{"formula": "Al3P2As", "sg": "P-3m1", "case": "+3% biaxial strain in the (0001) plane, other dimensions held", "xc": "DFT-r2SCAN", "N(E) within ~0.2 eV of E_F [states/eV per atom]": 0.310, "E_strain [meV atom⁻¹]": 21.80, "average of the two in-plane principal stresses (tension taken as positive) [GPa]": 6.495}
{"formula": "Mn2ZrTiO6", "sg": "R3", "case": "+1.5% biaxial strain in the (0001) plane, other dimensions held", "xc": "rigid-ion Morse (force field)", "E_strain [meV atom⁻¹]": 6.423, "average of the two in-plane principal stresses (tension taken as positive) [GPa]": 5.584}